Simulation summary

We ran PBEsol on FeIr₆Pt (P4/mmm, tetragonal) and found that its DOS within ~0.2 eV of EF is 1.251 states/eV per atom, its spin polarization around the Fermi energy is 21.29 % and its largest single-site spin moment (m_max) is 2.406 Bohr magnetons.

We ran MACE-MPA-0 (machine-learned potential) on B2 LiAu and found that its average volume per atom is 15 Å³ per atom.

We ran PBE on ordered Sn₀.₅Si₀.₅C (P6₃mc, hexagonal) and found that its second-order elastic constant C13 is 55.24 GPa, its second-order elastic constant C33 is 397.8 GPa and its second-order elastic constant C44 is 92.24 GPa.

When Pt3Cd3AlAs (Pmm2) is calculated with SevenNet-0 (machine-learned potential), the lowest zone-center optical phonon frequency (negative if imaginary) is -47.18 cm⁻¹.

When VTaO₄ (Cmmm, orthorhombic) is calculated with PBEsol, the DOS within ~0.2 eV of EF is 0.553 states/eV per atom, the spin polarization around the Fermi energy is 88.47 % and the largest single-site spin moment (m_max) is 1.673 Bohr magnetons.

When NbTiSiGe (Pmmm, orthorhombic) is calculated with PBE, the E_form is -0.4 eV/atom.

When NbWO₄ (P-6m2, hexagonal) is calculated with PBE+D3(BJ), the average volume per atom is 12 Å³ per atom.

We ran rev-vdW-DF2 on MgCuO₂ (Amm2, orthorhombic) and found that its DOS within ~0.2 eV of EF is 0.407 states/eV per atom and its mean Fermi velocity ⟨vF⟩ is 3.266 10⁵ m/s.